Calculated properties

We ran DFT-LDA on GeSiO$_{4}$ (Cmmm) (-1.5% equibiaxial strain in (001)) and found that its elastic strain energy is 6.124 meV atom⁻¹ and its average in-plane stress (tensile positive) is -8.025 GPa. When CsCd$_{4}$As$_{3}$ (R$\bar{3}$m) is calculated with GGA-PBEsol, the density of states N(E) averaged over approximately E$_{F}$ ± 0.2 eV is 0.046 states/eV per atom. We ran GGA-PBEsol on zinc-blende gallium bismide and found that its volume per atom is 31.7 A^3/atom. When TiVO$_{3}$ (R$\bar{3}$) (+2% equibiaxial strain in (0001)) is calculated with GGA-PBE (remark: not the ground state), the cell length a is 5.139 Å, the c is 13.77 Å, the ρ$_{calc}$ is 4.646 g/cc, the mean nearest-neighbour distance is 1.997 Å, the distance from titanium to the closest atom in its first coordination shell is 1.984 Å and the d$_{max}$ from Ti to its first coordination shell is 2.107 Å.